Calculated properties

## adsorbed Al(N(CH<sub>3</sub>)<sub>2</sub>)2Cl on the Al–Ru-terminated (110) surface of RuAl
rev-vdW-DF2 results
remark: this method missed its lab check
binding energy to the surface (negative if bound): -2.97 eV
formation energy relative to Al(s), CH<sub>4</sub>(g), NH<sub>3</sub>(g), HCl(g) and H<sub>2</sub>(g): -0.79 eV

## single interstitial In atom in a-Ni<sub>50</sub>Zr<sub>50</sub>, relaxed from the largest voids, mean over sites
DFT-r2SCAN results
remark: not checked against measurements; a learned potential made the glass
E<sub>sol</sub> (ref. bulk In): -0.11 eV
E<sub>sol</sub> at the saddle point of the easiest hop, referenced to bulk In: 1.15 eV

## single interstitial Co atom in a-HfAl<sub>2</sub>O<sub>5</sub>, charge +2, mean over cells' lowest sites
DFT-r2SCAN results
remark: a learned potential made the glass
Bader charge on the Co atom: 1.31 e
total magnetization: 3 Bohr magnetons

## ZrSSe-on-PtSe<sub>2</sub> bilayer, AbC AbC stacked, with the ZrSSe layer ordered Se-Zr-S upward, sites lettered from the bottom, anions in capitals, strained to a common lattice
HSE06-D3(BJ) on r²SCAN+rVV10 geometries results
remark: not checked against measurements
Δφ (electrostatic potential in vacuum, above minus below): 62.8 mV

## Si<sub>4</sub>O<sub>5</sub>N<sub>2</sub> in non-crystalline form, reaction Si-O + H2 → Si-H + H-O of one molecule with one Si-O bond, at one 1.65 Å bond picked as typical, with the attacked Si bonded to 2 O and 2 N, and the leaving O to 2 Si at an angle of 139° to the bond
PBE0-D3(BJ) on r²SCAN+rVV10 geometries results
remark: a learned potential made the glass; the highest of 2 saddles
calculated zone-centre energy gap of the cell at the reaction's saddle point: 6.48 eV

## XeF<sub>2</sub> adsorption on fluorinated bixbyite Y<sub>2</sub>O<sub>3</sub>(111), bridging F coverage 3.1 nm⁻², coverage 0.52 per nm², intact
r²SCAN+rVV10 results
remark: at best metastable, as a reacted form is lower in r2SCAN+rVV10
net Bader charge of the adsorbate: -0.06 e
ΔE<sub>vac</sub> on adsorption: -0.03 eV

## porous organosilicate glass (SiCOH) with a CH3:Si ratio of 2:3 (Si<sub>27</sub>C<sub>18</sub>O<sub>45</sub>H<sub>54</sub> model), reaction Si-O + H2S → Si-SH + H-O of one molecule with one Si-O bond, at one 1.63 Å bond picked for a low transition state, with the attacked Si bonded to 3 O and 1 C, and the leaving O to 2 Si at an angle of 144° to the bond, in the product
r²SCAN+rVV10 results
remark: the glass is a bond-switching model
leaving-group distance d(Si–O_lg) at the attacked Si: 3.83 Å
d(Si–S) between the attacked atom and the S from the molecule: 2.16 Å
distance between the S of the molecule and the transferred H: 2.29 Å
distance between the leaving O and the transferred H: 0.97 Å

## the reaction Hf(NH3)CpCl* → Hf(NH3)(Cp)* + Cl* on Hf/N-terminated HfN(100)
harmonic transition-state theory on r²SCAN+rVV10//rev-vdW-DF2 results
remark: the same calculation in rev-vdW-DF2 missed its lab check on barriers; a lower minimum than the products' lies just after the saddle
log10 of the reverse reaction rate per site in s⁻¹ at unit coverages and 300 °C: 9.9

## CuAl (C2/m), interstitial N next to a vacancy of Al, vacancy on the 4i Al site whose nearest neighbor is Cu at 2.43 Å, cell with β = 125°
RPBE + defect scattering theory results
remark: not checked against measurements; less reliable, as a host atom has left its site; probably only metastable against splitting into two defects
direction-averaged residual resistivity per atomic percent in the dilute limit: 23.2 μΩ cm per at.%

## Sn on Ru's site in amorphous Ru70Ta30, mean over sites
RPBE on r²SCAN geometries results
remark: not checked against measurements; a learned potential made the glass; sites were chosen for an easy hop of the host's atom
impurity–vacancy binding energy with a neighboring V_Ru (positive values mean attraction): 0.66 eV

## 4H-SiC, Au<sub>i</sub> center, 4H polytype, charge +1, on the Si site with 4 C at 1.89 to 1.90 Å, atom: Si with 4 C at 1.83 to 1.95 Å, 1 Au at 2.27 Å and 5 Si at 2.41 to 2.56 Å, part of the defect
DFT-r2SCAN results
QTAIM atomic charge of Si in the ground state: 2.75 e

## bare Co(0001) surface, surface Co atom (bonded to 9 Co, and to Cl and Ta of the adsorbate; 0.1 Å above the adsorbate-free surface's top heavy atom; one of 2 alike) beside intact adsorbed TaCl5, coverage 1.19 per nm²
r²SCAN ΔSCF on r²SCAN+rVV10 geometries results
remark: its lab check passed, but had no case like this; its calibration, in a metal, may not carry over; about the mean of a spin-split line
Co 2p3/2 binding energy (referenced to the Fermi level, calibrated to one measured line): 778.32 eV

## β-Ga<sub>2</sub>O<sub>3</sub>, N<sub>O</sub>-V<sub>O</sub> complex, on the O site with 3 Ga neighbours at a mean 1.91 Å and the O site with 4 Ga neighbours at a mean 2.01 Å, net spin 0 μB at charge +1 and 1 μB at charge 0, in a metastable form at charge +1
DFT-r2SCAN results
remark: one charge is never the lowest (negative U)
ΔQ (+1/0): 9.71 amu^½ Å
peak atomic displacement for the +1/0 charge-state pair: 1.10 Å

## polar orthorhombic (Pca21) ZrO2 with Ce on 6.25% of the cation sites, (001) film at +3% biaxial strain, one quasi-random Zr30Ce2O64 cell, uniform polarization reversal with the polar and spacer layers swapping roles
DFT-PBEsol results
remark: the same calculation in r2SCAN+rVV10 missed its lab check; real films switch at far lower fields
intrinsic E<sub>c</sub> from the steepest slope of the path (forward): 27.7 MV/cm
intrinsic coercive field from the maximum slope of the switching path, backward: 25.9 MV/cm

## aqueous-phase reaction in which the HO<sub>2</sub>⁻ anion oxidizes the Si-H bond of a Si(SiH<sub>3</sub>)<sub>3</sub>-H cluster used to model silicon, 1 further explicit water, etchant at 1 mol/L, multistep oxidation
ωB97M-V/SMD//B3LYP-D4 results
remark: this method missed its lab check; probably too high, as this functional overestimates saddles with a long O-O bond; with so few waters the barrier may be far off
gas-phase electronic contribution to the activation free energy at 25 °C: -86.4 kJ/mol
solvation part of ΔG<sub>act</sub> (continuum model, T = 25 °C): 127.4 kJ/mol
zero-point energy contribution to the Gibbs free energy of activation at 25 °C: -1.6 kJ/mol
ΔH<sub>therm</sub> contribution to ΔG‡(25 °C): 1.8 kJ/mol
entropic barrier −TΔS‡ at 25 °C: 44.6 kJ/mol

## adsorbed HCOOH splitting into adsorbed HCO and OH on Rh(111) predosed with 1.9 (EtCp) per nm², 1.57 nm² cell
r²SCAN+rVV10//rev-vdW-DF2 results
remark: the same calculation in rev-vdW-DF2 missed its lab check on clean surfaces' barriers; the slab's lower magnetic state isn't used; the clean surface's cell may differ in width
coverage-induced shift of the transition-state energy from its clean-surface value, both relative to the gas phase: 0.00 eV

## non-crystalline In–Ga–Zn oxide with [In]:[Ga]:[Zn] = 10:1:1, O atom (bonded to 3 In at 2.03 to 2.17 Å), defect-free, quenched sample 7
r²SCAN with semicore states results
remark: such values missed their lab check; a learned potential made the glass
NQCC C_Q for ¹⁷O: 4.08 MHz

## monoclinic HfO2(001) between TaN(001) electrodes, Ta atom (bonded to 1 O at 2.02 Å and 5 N at 2.06 to 2.22 Å; bonded to the added O; 2.3 Å into the electrode from the electrode's outer plane) at interstitial O (3.4 Å into the electrode from the electrode's outer plane) in a stack
r²SCAN ΔSCF results
remark: atoms' shifts narrowly missed their lab check; one small model of the interface; the stack has a lower, rebuilt form; includes a wider rearrangement of the stack
defect-induced shift in the Ta 4f binding energy of the same atom: 0.69 eV

## Ge–Si oxidation by H<sub>2</sub>O<sub>2</sub>(aq) in SiGe modeled as the GeH(OH)<sub>2</sub>-SiH<sub>3</sub> cluster, 3 further explicit waters, etchant at 1 mol/L, an alternative to the lowest path found, multistep oxidation
PBE0-D3(BJ)/SMD//B3LYP-D4 results
remark: this method missed its lab check; ωB97M-V's barriers for Ge and SiGe are far above those from measured etch rates
largest free energy barrier at 25 °C measured from the reactants or any preceding minimum: 76.1 kJ/mol

## titanium substituted for silicon at the coincidence interface between silicon-terminated CoSi<sub>2</sub>(111) and ruthenium (0001), one solute atom per 0.86 nm², matched at 7:13 surface cells, rotated by 5.2°, Ru strained by 2% and 2%
DFT-r2SCAN results
remark: not checked against measurements; an idealized interface, with no sites tried inside the Ru; the conductor would break within itself first
surface segregation energy of a substitutional solute from bulk CoSi<sub>2</sub> onto the CoSi<sub>2</sub> fracture surface (< 0 when bound): -0.30 eV

## La/N co-doped BaZrO<sub>3</sub> perovskite (1 La replacing Ba and 1 N replacing O per 8 f.u.), lowest arrangement found, stress-free, space group P1, pseudocubic axes a ≤ b ≤ c, single domain at 0 K and fixed strain
DFT-PBEsol results
remark: not checked against measurements; functionals disagree on whether it's polar; seems to include a switch that may be irreversible; the cell is polar, so this may be a frozen ferroelectric's response
large-signal permittivity along b over ±1 MV/cm: 71.4
polarization change ΔP along b under a field of 1 MV/cm applied in the stiffer sense: 4.66 μC/cm²
W<sub>st</sub> (1 MV/cm, E ∥ b, stiffer sense): 2.25 J/cm³
P<sub>ind</sub> along b at 1 MV/cm (softer field polarity): 7.80 μC/cm²
energy storage density at 1 MV/cm along b, in the softer direction: 2.89 J/cm³

## the aqueous cleavage of the Ga-O bond of Ga(OH)2(H2O)-OSn(OH)3 (a cluster model of an oxide of In, Ga, Zn or Sn, such as IGZO or ITO) by H2O2 (keeping its O-O bond), 3 further explicit waters, etchant at 1 mol/L, a path on which the metal first binds the new group
LC-ωPBE-D3(BJ)/SMD//B3LYP-D4 results
remark: this method missed its lab check; the change with temperature is unreliable; the metal has fewer neighbors than in many solids, so may react far more easily than its film; the metal may hold too few waters; ωB97M-V's barriers on metals are below measured ones; forms with a further bridge, which can be much lower, were left out
common logarithm of the transition-state theory (TST) rate per bond per second in 1 molar etchant at 80 °C: 6.2

## cubic InP (F-43m, no. 216), Be<sub>In</sub>-P<sub>In</sub> complex, in its lowest form at each charge
DD-r²SCAN results
lowest eigenvalue of the elastic dipole tensor in charge state -1, with the Fermi level at the VBM (positive for lattice expansion): -20.7 eV
elastic dipole tensor, middle principal component, q = -1, E<sub>F</sub> at VBM, positive if the defect expands the lattice: -19.7 eV
maximum eigenvalue of the elastic dipole tensor P<sub>ij</sub> for q = -1 and E<sub>F</sub> = E<sub>VBM</sub> (positive = expansive): -2.8 eV

## non-crystalline In–Ga–Zn oxide with [In]:[Ga]:[Zn] = 2:1:1, O atom (neighbours Ga at 1.88 Å (which has 5 O), In at 2.14 Å (6 O), In at 2.33 Å (6 O), In at 2.44 Å (4 O); 3.51 Å from the defect) at an O vacancy with one H 2.4 Å away (charge 0; as H on metal; the missing O was bonded to 1 In and 2 Ga; the metals nearest to the vacant site are In at 1.8 Å, In at 2.4 Å, Ga at 2.6 Å, Zn at 3.0 Å and Ga at 3.5 Å)
HSE06 on r²SCAN geometries results
remark: not checked against measurements; a learned potential made the glass; this form is never the stable one in HSE06
¹⁷O isotropic hyperfine coupling constant: -34.1 MHz
¹⁷O HFC tensor principal value of least magnitude: -27.8 MHz
¹⁷O hyperfine principal value (intermediate in magnitude): -28.0 MHz
¹⁷O hyperfine tensor eigenvalue of greatest magnitude: -46.5 MHz